bare Pd(111), surface Pd atom (bonded to 9 Pd, and to W of the adsorbate; 0.1 Å below the adsorbate-free surface's top heavy atom) beside reacted W(CO)6 (split into C5O5W (on Pd) and CO (on Pd)), coverage 0.95 per nm²; r²SCAN+rVV10 (remark: other products may be lower); shortest Pd–Pd bond: 2.65 Å; Pd-Pd bond length (max): 3.06 Å; palladium–tungsten bond distance to the adsorbate: 2.58 Å